Task: estimate the ωB97M-V//ωB97X-D3(BJ) result for gaseous SnF3 (name: tin trifluoride).
Answer: contribution of tin 5s atomic orbitals to the molecular orbital holding the excess electron in the relaxed anion 44 %, contribution of fluorine 2p atomic orbitals to the molecular orbital holding the excess electron in the relaxed anion 32 %, contribution of tin 5p atomic orbitals to the molecular orbital holding the excess electron in the relaxed anion 20 % and root-mean-square radius of the excess electron's orbital at the optimized anion geometry 1.8 angstrom